Calculated properties

Calculations on the (110) face of tetragonal Ga4CoRh3 (P4/mmm) (film 10.5 angstroms in thickness) with r2SCAN (remark: doubtful) yield a mean distance to the nearest neighbour of 2.516 Å, a distance between the film's outermost nuclei of 8.743 Å and a shortest distance between two atoms of 2.415 Å.